Calculated properties

Task: estimate the PBE result for Mg2GeO4 [P-3m1] (-1% biaxial strain in the (0001) plane).
Answer: energy relative to the unstrained cell 1.785 meV/atom and mean in-plane stress, positive in tension -2.222 GPa

Q: What does GW (G₀W₀@PBE) give for rock-salt zinc oxide [#225]?
A: The calculated band gap is 1.82 eV.
When ZnO (phase not stated) is measured, the band gap is 3.2 eV (probably optical gap).

Task: estimate the mBJ result for As2Te2S [#160].
Answer: calculated band gap 0.29 eV

Q: What does PW91 give for WTi [#221]?
A: The density of states within about 0.2 eV of the Fermi level is 1.688 states/eV per atom and the mean Fermi velocity is 4.425 10⁵ m/s.

Q: What does PBEsol give for YInGa2Al2P6 [Cm]?
A: The formation energy is -0.45 eV/atom.

Q: What does r2SCAN give for ordered Ge1.5Si1.5N4 [#9] (+3% shear, axes [010] and [001])?
A: The calculated smallest direct gap is 3.982 eV.

Q: What does PBEsol+U give for ScBi2FeO6 [R3] (+2% biaxial strain in the (0001) plane)?
A: The magnetic moment is 0.50 μB/atom.

Q: What does MS2 give for Ba2SbTaO6 [#123] (remark: doubtful: it includes the strain energy of another functional's geometry)?
A: The formation energy is -2.61 eV/atom.